r²SCAN+rVV10 gives 6-atom Ni nanocluster on adsorbate-free beta-Si<sub>3</sub>N<sub>4</sub>(0001) (adsorbed without reacting with the surface) (remark: this method missed its lab check; the surface is metastable, as it has a lower form) an energy of the heaped or upright form less the flat-lying form of 0.75 eV.

harmonic transition-state theory on r²SCAN+rVV10//rev-vdW-DF2 gives the dissociation of adsorbed AlHF<sub>2</sub> into adsorbed AlHF and F on Ir(111) (remark: the same calculation in rev-vdW-DF2 missed its lab check on barriers; the barrier may be too low, as DFT didn't follow the whole path; the barrier may be far too high, as the path may not begin at the reactant's lowest pose) a log10 of the probability of reaction per surface impingement from the gas at 300 °C of -0.7.

ωB97M-V/C-PCM//B3LYP-D4 with no outer waters and a literature proton hydration energy predicts that the aqueous half-reaction [MoO3F(OH)]²⁻ + H2O + e⁻ ⇌ [MoO2F(OH)3]³⁻ (remark: the same calculation in ωB97M-V/SMD missed its lab check) has a standard reduction potential E° versus the standard hydrogen electrode of -2.10 V.

r²SCAN+rVV10 predicts that gold cluster (n = 3) on a monolayer WSe<sub>2</sub> support (putative global minimum, unreacted with the surface) (remark: this method missed its lab check) has a binding energy per atom relative to isolated adatoms (positive = bound) of 1.05 eV, an E<sub>detach</sub> (one atom to an isolated adatom) of 1.18 eV, a formation energy per metal atom (reference: bulk metal) of 1.82 eV and a cluster binding energy per atom with respect to atoms in vacuum (> 0 if bound) of 2.00 eV.

PBE0-D3(BJ)//ωB97X-D3(BJ) gives the gas-phase dissociative ionization e⁻ + AuMe3(PMe3) → AuMe2(PMe3)⁺ + CH3 + 2 e⁻ (remark: not checked against measurements) a thermochemical reaction threshold ΔE(0 K) of 8.18 eV.

HSE06 on r²SCAN+rVV10 geometries predicts that a slab model of the orthorhombic Pca21 Hf<sub>0.5</sub>Zr<sub>0.5</sub>O<sub>2</sub> (001) surface (free-standing, 6 cation layers) (polar axis: c, cation order: alternating Hf/Zr planes, in-plane lattice: relaxed, areas: as cut, adsorbates: none, face labels: by as-cut polarization) (remark: not checked against measurements) has a polymorph energy of the bulk from which the slab was cut, measured from the monoclinic (P21/c) bulk of 67.1 meV per cation.

DFT-r2SCAN predicts that Al substituting for Ti at the coincidence interface of C54 TiSi2(001) with Ru(0001) (most stable site, one solute atom per 0.79 nm², matched at 1:3 surface cells, rotated by 29.9°, Ru strained by 2% and 1.4%, with a the shortest axis and c the longest) (remark: an idealized interface, with no sites tried inside the Ru) has a nearest Si neighbor distance of the Al solute of 2.52 angstrom, a nearest Ru neighbor distance of the Al solute of 2.60 angstrom, a nearest Ti neighbor distance of the Al solute of 3.03 angstrom, a Bader charge on the Al solute atom of 1.96 e and a Voronoi cell volume of the Al solute of 14.2 Å3.

rev-vdW-DF2 predicts that the reaction RhH* + H* → Rh* + H2* on Si-terminated MnP-type RhSi(011) (axes b < a < c) (remark: this method missed its lab check; the saddle is only one stage's, and another may be higher; DFT didn't follow the whole path) has an E<sub>TS</sub> − E<sub>IS</sub>, with the reactants adsorbed separately as the initial state of 1.08 eV.

ωB97M-V//r²SCAN+rVV10 predicts that the reaction nPrCOOH → C4H7O2* + H* (by O-H scission, opening one of the surface's Si-O bonds; nPrCOOH = butanoic acid) on amorphous SiO<sub>2</sub> with 4.1 OH/nm² (surface cell area 1.45 nm²) (remark: r2SCAN+rVV10 missed its lab check on barriers; one patch of a glass that a learned potential made; the slab has a lower form) has an E<sub>TS</sub> − E<sub>IS</sub>, with the adsorbed state as initial state (IS) of 1.12 eV and a transition-state energy relative to the separated reactants of -0.19 eV.

rev-vdW-DF2//r²SCAN+rVV10 gives the reaction Zr* + F* + CH4(g) → Zr(CH3)* + HF(g) at the added Zr atom (originally bonded to 6 F) on β-phase ZrF<sub>4</sub>(100) with a single added ZrF<sub>4</sub> unit (1.54 nm² supercell) (remark: not checked against measurements) an energy of reaction for ligand uptake of 2.37 eV.

HISS predicts that Ge on N's site in wurtzite GaN (P63mc) (net spin 0 μB at charge +5 and 1 μB at charge +4, in a metastable form at charge +4) (remark: it has rearranged away from the named sites; the same atoms are lower as another defect; one charge is never the lowest (negative U); an unsure charge correction) has a generalized coordinate change ΔQ, charge states +5/+4 of 5.60 amu^½ Å and a largest single-atom relaxation between charge states +5 and +4 of 0.46 angstrom.

harmonic transition-state theory on optB88-vdW//rev-vdW-DF2 gives the reaction Al(CH3)2* + RhCl(CO)2* → Al(CH3)2Cl* + Rh(CO)2* on Rh(211) (remark: the same calculation in rev-vdW-DF2 missed its lab check on barriers; the barrier may be far too high, as the path may not begin at the reactant's lowest pose; only an estimate, as no saddle converged; further bonds break past the saddle) a log10 k<sub>fwd</sub> (s⁻¹ per site, unit coverages) at 200 °C of -0.3, a log10 k<sub>fwd</sub> (s⁻¹ per site, unit coverages) at 300 °C of 2.1, a log10 k<sub>fwd</sub> (s⁻¹ per site, unit coverages) at 400 °C of 3.8 and a log10(k<sub>rev</sub>/s⁻¹) at 300 °C, per site at unit coverages of 0.6.

HSE06 ΔSCF on r²SCAN geometries predicts that the As<sub>Si</sub>-H<sub>i</sub> associate in 4H-CSi (P6<sub>3</sub>mc) (4H polytype, charge 0, on the Si site with 4 C at 1.88 to 1.89 Å, atom: C with 4 Si at 1.86 to 1.89 Å, 2.2 Å from the defect) (remark: such values missed their lab check) has a C 1s BE shift referenced to the same crystallographic site in the pristine host of -0.24 eV and a C 1s BE shift referenced to the mean over C sites in the pristine host of -0.22 eV.

DFT-r2SCAN predicts that a Zn atom (bonded to 3 O; to 4 O without the defect; 2.75 Å from the defect) at an O vacancy (charge +2; the missing O was bonded to 4 Zn; nearest metals Zn at 2.3 Å, Zn at 2.7 Å, Zn at 2.8 Å, Zn at 3.4 Å and Zn at 3.7 Å) in amorphous GaZnO_x (Ga/Zn = 1/5) (remark: not checked against measurements; a learned potential made the glass; without the cell's charged background, about 0.2 eV higher per unit of positive charge; with the core hole its sign may differ) has an initial-state Zn 1s core-level binding energy shift relative to the Zn average in the defect-free film of 0.85 eV and an initial-state zinc 1s core-electron binding energy minus that of the same atom without the defect of 0.62 eV.

HSE06 on r²SCAN geometries gives an O atom (bonded to 2 Ga and 1 Zn; 2.95 Å from the defect) at an O vacancy holding one H (charge -1; as H on metal; the missing O was bonded to 1 In and 2 Ga; nearest metals Ga at 1.6 Å, In at 2.3 Å, Ga at 2.6 Å, Zn at 3.5 Å and Ga at 3.5 Å) in low-density amorphous structure of InGaZnO<sub>4</sub> at 5.53 grams per cubic centimetre (remark: such values missed their lab check; a learned potential made the glass; metals trap two of the electrons, and in HSE06 such forms are almost never as stable as charge +1; includes a lasting rearrangement of the glass) a ¹⁷O quadrupolar coupling constant C_Q of 5.30 MHz.

DFT-HSE06 gives wurtzite Al<sub>0.67</sub>Sc<sub>0.33</sub>N carrying Mg on the cation sublattice at 4.17% site occupancy and O on the anion sublattice at 4.17% site occupancy (0 GPa, Al<sub>30</sub>Sc<sub>16</sub>Mg<sub>2</sub>N<sub>46</sub>O<sub>2</sub> quasirandom supercell, single configuration) a longitudinal wave velocity along the c axis at constant electric displacement of 8.64 km/s.

ωB97M-V/SMD//B3LYP-D4 predicts that the aqueous cleavage of the B-O bond of B(OH)2-OH by H2O2 (keeping its O-O bond) (3 further explicit waters, etchant at 1 mol/L, associative path) (remark: this method missed its lab check) has a Gibbs free energy barrier at 25 °C (largest rise from the reactants or any preceding minimum) of 62.0 kJ mol⁻¹, a log10 k (Eyring, per bond, k in s⁻¹, 25 °C, 1 M etchant) of 1.9 and a decimal logarithm of the second-order Eyring rate coefficient per bond in dm³ mol⁻¹ s⁻¹ at 25 °C and infinite dilution of 1.9.

DFT (LDA) predicts that rutile TiO<sub>2</sub> with 2 Al_Ti and 1 V_O per 8-f.u. cell ((100) film, biaxial strain ε = -2%, minimum-energy configuration among those sampled, P1) (remark: not checked against measurements) has a strain energy relative to the unstrained cell of 21.7 meV per formula unit and an average in-plane stress (tensile positive) of -5.9 GPa.

LAK ΔSCF on r²SCAN geometries gives an O atom (of a hydroxyl; neighbours Zn at 2.10 Å (which has 5 O), In at 2.30 Å (5 O), In at 2.47 Å (6 O), In at 2.58 Å (6 O); H at 0.975 Å; 0.97 Å from the defect) at interstitial H (charge -1; as a hydroxyl; nearest metals Zn at 2.3 Å, Ga at 2.5 Å, In at 2.7 Å, In at 2.7 Å and In at 2.7 Å) in a-InGaZnO (In:Ga:Zn = 3:2:1) (remark: a learned potential made the glass; it may ionize in a larger cell; metals trap two of the electrons, and in HSE06 such forms are almost never as stable as charge +1; includes a lasting rearrangement of the glass; without the cell's charged background, about 0.2 eV higher per unit of positive charge) an O 1s chemical shift in binding energy, referenced to the average of all O sites in the defect-free film of 0.54 eV.

HSE06 ΔSCF on r²SCAN+rVV10 geometries predicts that a surface O atom (bonded to Si, and to Hf of the adsorbate; level with the adsorbate-free surface's top heavy atom; one of 2 alike) beside the adsorbed product of the step O-H* + O-Hf(NEtMe)3* → (O)2Hf(NEtMe)2* + HNEtMe (earlier: Hf(NEtMe)4 binds at O-H and loses NEtMe as HNEtMe) on Si(100)-(2×1):H,OH with one of each on every dimer and all OH along the same edge of the row (0.85 nm⁻² coverage) (remark: its lab check passed, but had no case like this; the product may have lower forms) has an O 1s binding energy (referenced to the vacuum level of the adsorbate-free surface, calibrated to one measured line) of 535.08 eV.

HISS predicts that Sb on Al's site in α-Al2O3 (R-3c) (net spin 0 μB at charge 0 and 1 μB at charge -1) (remark: such values missed their lab check) has a vertical photoionisation energy for electron release from charge state -1 of 3.84 eV and a photon energy of vertical emission on hole capture at charge -1, if radiative of 5.61 eV.

r²SCAN+rVV10 gives an isolated AlN(0001) slab of 6 cation planes built from the P6_3mc wurtzite phase (2×2 cell, with 1 × (N³⁻ added on the positive face and N³⁻ taken off on the negative face) per 33 Å² cell) (remark: not checked against measurements) a cation layer 1 effective coordination number (layers numbered from the +P face) of 3.7, a cation layer 2 effective coordination number (layers numbered from the +P face) of 3.9, a cation layer 3 effective coordination number (layers numbered from the +P face) of 4.0, a cation layer 4 effective coordination number (layers numbered from the +P face) of 4.0, a cation layer 5 effective coordination number (layers numbered from the +P face) of 4.0 and a cation layer 6 effective coordination number (layers numbered from the +P face) of 3.1.

DFT-r2SCAN predicts that an extra Mg atom in amorphous Si2N2O (charge +1, Fermi level at mid-gap, mean over cells' lowest sites) (remark: not checked against measurements; a learned potential made the glass; the guest binds to a flaw of the glass in some cells; charge or spin leaves the guest in some cells) has a solution energy relative to bulk Mg of -0.24 eV and a solution energy relative to a free magnesium atom of -1.95 eV.

CCSD(T)//ωB97X-D3(BJ) gives the gas-phase dissociation SiCl2(NHMe2) → SiCl(NHMe2) + Cl (remark: not checked against measurements) a dissociation energy at 0 K of 4.44 eV.

PBE0-D3(BJ)//ωB97X-D3(BJ) predicts that the gas-phase dissociation Zn(SiMe3)2 → Zn(SiMe3) + SiMe3 (remark: not checked against measurements) has a dissociation energy at 0 K of 2.58 eV.

one-shot HSE06 on r²SCAN+rVV10 orbitals and geometries gives a free-standing (001) film of 4 cation layers cut from polar orthorhombic (Pca21) HfO2 (polar axis c, in-plane lattice relaxed, with areas as cut, bare, faces named by its polarization as cut) (remark: not checked against measurements) a polymorph energy of the bulk from which the slab was cut, measured from the monoclinic (P21/c) bulk of 71.9 meV per cation.

DFT-r2SCAN gives interstitial Na in organosilicate glass (SiCOH) with a CH3/Si ratio of 2/3 (q = 0, mean over supercells) (remark: not checked against measurements; the glass is a bond-switching model; charge or spin leaves the guest in some cells) an E<sub>m</sub> (10 Å, from lowest-energy site) of 0.42 eV.

DFT-HSE06 predicts that near-interfacial O_i defect in an a-HfO<sub>2</sub>/a-InGaZn<sub>4</sub>O<sub>7</sub> stack (depth 7.1 Å in a-InGaZn<sub>4</sub>O<sub>7</sub> from interface 1, coordination: 1 In + 1 O + 1 Zn (q = 0), 1 Ga + 1 In + 1 Zn (q = -2)) (remark: one site in one model; a metastable level; the glass itself may hold the carrier; the defect moves or rebonds away from this site; this method missed its lab check) has a Fermi level above the amorphous InGaZn<sub>4</sub>O<sub>7</sub> VBM at which charge states 0 and -1 have equal formation energy of 2.14 eV, a separation between the amorphous InGaZn<sub>4</sub>O<sub>7</sub> conduction-band edge and the 0/-1 trap level, E<sub>C</sub> − E<sub>t</sub> of 0.34 eV, a Fermi level above the amorphous HfO<sub>2</sub> VBM at which charge states 0 and -1 have equal formation energy of 1.82 eV and a separation between the amorphous HfO<sub>2</sub> conduction-band edge and the 0/-1 trap level, E<sub>C</sub> − E<sub>t</sub> of 3.73 eV.

B2GP-PLYP-D3(BJ)//ωB97X-D3(BJ) predicts that the gas-phase dissociation P(vinyl)2 → P(vinyl) + C2H3 (remark: not checked against measurements) has a dissociation energy at 0 K of 3.18 eV.

PBEsol ΔSCF on r²SCAN+rVV10 geometries gives a Hf atom (in Cl3Hf; bonded to 3 Cl, and to 3 O of the surface) of the adsorbed product of the step O-H* + HfCl4 → O-HfCl3* + HCl on hydroxylated β-Ga<sub>2</sub>O<sub>3</sub>(010) (5.8 terminal OH/nm², 5.8 bridging OH/nm²) (0.73 nm⁻² coverage) (remark: its lab check passed, but had no case like this; its calibration, in a metal, may not carry over; the product may have lower forms; less sure for a transition metal in a compound) a Hf 4f7/2 binding energy (referenced to the vacuum level of the adsorbate-free surface, calibrated to one measured line) of 21.90 eV.

r²SCAN+rVV10 predicts that monoclinic P21/c Hf<sub>0.5</sub>Zr<sub>0.5</sub>O<sub>2</sub> co-doped with Al (12.5%) and W (6.25%) on the cation sublattice (0 GPa, Hf<sub>13</sub>Zr<sub>13</sub>Al<sub>4</sub>W<sub>2</sub>O<sub>64</sub> quasirandom supercell, single configuration) has an average clamped static dielectric constant of 20.4, a lowest eigenvalue of the clamped static dielectric tensor of 15.5, an intermediate principal value of the clamped static dielectric tensor of 20.5 and a highest principal component of the static clamped-strain permittivity of 25.2.

PBE0-D3(BJ)//ωB97X-D3(BJ) gives the neutral Cl loss channel in DEA to gaseous GaCl<sub>2</sub>(OH<sub>2</sub>) leaving GaCl(OH<sub>2</sub>)⁻ as a loosely bound complex (remark: not checked against measurements) a thermochemical reaction threshold ΔE(0 K) of 1.97 eV.